A two-dimensional (2D) nanosheet of niobium disulphide was studied in PET-OMat-S (machine-learned potential) (remark: without LO-TO splitting), where its highest zone-center phonon equals 373 cm-1.